the gas-phase dissociation Mo(EtCp)(NO)⁺ → Mo(NO) + EtCp⁺ by ωB97M-V//ωB97X-D3(BJ) (remark: not checked against measurements; spin-contaminated; a ground state's spin is unsure) → dissociation energy (T = 0 K) 5.37 eV
4-atom tungsten cluster on the (111) surface of copper, non-reacted adsorption configuration by RPBE (remark: the same calculation in r2SCAN+rVV10 missed its lab check; rests on an intact structure that is metastable against reacting with the surface) → energy of the heaped or upright form less the flat-lying form 0.49 eV
tetragonal (P42/nmc) HfO2 with Gd on 6.25% of the cation sites, Ti on 3.12% of the cation sites and compensating vacancies on 1.56% of the O sites, stress-free, one quasi-random Hf29Gd2TiO63 cell by r2SCAN (remark: not checked against measurements; the tetragonal cell is distorted, and is tetragonal only on average) → ⟨ε_∞⟩ 4.71
the reaction SiH3SiH2SiH2* → SiH3SiH2* + SiH2* on Si-terminated C49-TiSi2(021) (axes a < c < b) by rev-vdW-DF2 → d(Si–Si) at the saddle point for the bond being cleaved 2.80 Å, modulus of the imaginary harmonic frequency of the transition structure on a rigid slab 94 cm^-1, q_ads(TS), net Bader charge -0.37 e, zero-point energy correction to the forward activation energy -0.04 eV
wurtzite AlN in No. 186, Fe_Al defect, neutral defect with 5 unpaired electrons by r2SCAN → on-site IFC of Fe (softest axis) 17.3 eV/Å², intermediate principal on-site spring constant k_mid of iron 19.5 eV/Å², largest eigenvalue of the on-site force-constant matrix of Fe 19.5 eV/Å²
the gas-phase reaction SiH3(NEt2) + NH3 → SiH3(NH2) + HNEt2 by CCSD(T)//PBE0-D3(BJ) (remark: not checked against measurements) → ΔH_298K for the reaction -1.7 kJ/mol
amorphous SiO2 with 4.1×10¹⁴ OH/cm², reaction O-[C3H9Si]* + Si2Cl6 → O-Si(SiCl3)Cl2* + [C3H9Si]Cl at a full inhibitor layer of (dimethylamino)trimethylsilane (bound by SiMe3(NMe2) + H* → SiC3H9* + C2H7N; 2.8 per nm²), 1.45 nm² surface unit cell, gas-phase pressure of 10 Pa by transition-state theory on r2SCAN+rVV10 (remark: not checked against measurements; an unconfirmed saddle; one patch of a glass that a learned potential made; the slab has a lower form; with estimated vibrations) → activation energy of the reaction from the adsorbed state, from the local Arrhenius slope at 400 °C 2.11 eV, base-10 logarithm of the Arrhenius A factor for reaction from the adsorbed precursor state in s⁻¹ at 400 °C 11.5, decadic logarithm of the rate coefficient in s⁻¹ for reaction out of the adsorbed state at 400 °C -4.3, log10 of the reverse rate constant in s⁻¹ at 400 °C -0.9, lg of the reactive collision probability at the surface at 400 °C -18.5
am-In2O3, In atom (with a share of the trapped electrons; neighbours O at 2.13, 2.19, 2.28 and 2.61 Å; nearest metal In at 3.04 Å; 1.51 Å from the defect) at an O vacancy (charge 0; the missing O was bonded to 3 In; nearest metals In at 1.5 Å, In at 1.8 Å, In at 3.0 Å, In at 3.6 Å and In at 3.7 Å) by HSE06 on r2SCAN geometries (remark: such values missed their lab check, which had only other elements; a learned potential made the glass) → ¹¹⁵In quadrupolar coupling constant C_Q -250 MHz, EFG asymmetry parameter η 0.42